Computed values

When Y3ONS2 (#12) is calculated with r2SCAN, the frequency of the most intense IR-active phonon is 383 1/cm, the maximum IR mode intensity is 1357 km/mol, the total IR intensity is 6315 km/mol and the highest longitudinal-optic (LO) polar mode frequency is 691 1/cm.
When RbSmS2 (#166) is calculated with r2SCAN+rVV10 and r2SCAN, the frequency of the most intense IR-active phonon is 172 1/cm, the maximum IR mode intensity is 1178 km/mol, the total IR intensity is 1459 km/mol and the highest longitudinal-optic (LO) polar mode frequency is 289 1/cm.
We ran r2SCAN+rVV10 and r2SCAN on CaAl2Si2-type BaCd2As2 and found that its frequency of the most intense IR-active phonon is 156 1/cm, its maximum IR mode intensity is 866 km/mol, its total IR intensity is 1353 km/mol and its highest longitudinal-optic (LO) polar mode frequency is 194 1/cm.
We ran r2SCAN+U and HSE06 on Mg2CrV3O8 (R-3) and found that its frequency of the most intense IR-active phonon is 408 1/cm, its maximum IR mode intensity is 2818 km/mol, its total IR intensity is 10311 km/mol and its highest longitudinal-optic (LO) polar mode frequency is 737 1/cm.
When InAlTeO6 (P-31c) is calculated with r2SCAN, the frequency of the most intense IR-active phonon is 556 1/cm, the maximum IR mode intensity is 2644 km/mol, the total IR intensity is 6378 km/mol and the highest longitudinal-optic (LO) polar mode frequency is 786 1/cm.
When Cu3NiO(PO4)2 (#14) is calculated with r2SCAN+U and HSE06, the frequency of the most intense IR-active phonon is 997 1/cm, the maximum IR mode intensity is 1049 km/mol, the total IR intensity is 10076 km/mol and the highest longitudinal-optic (LO) polar mode frequency is 1169 1/cm.
We ran r2SCAN+rVV10 and HSE06 on AmI2 (#14) and found that its frequency of the most intense IR-active phonon is 84 1/cm, its maximum IR mode intensity is 37.4 km/mol, its total IR intensity is 167 km/mol and its highest longitudinal-optic (LO) polar mode frequency is 122 1/cm.
When Mg2Al4Si5O18 (Cccm) is calculated with r2SCAN, the frequency of the most intense IR-active phonon is 904 1/cm, the maximum IR mode intensity is 3435 km/mol, the total IR intensity is 20639 km/mol and the highest longitudinal-optic (LO) polar mode frequency is 1240 1/cm.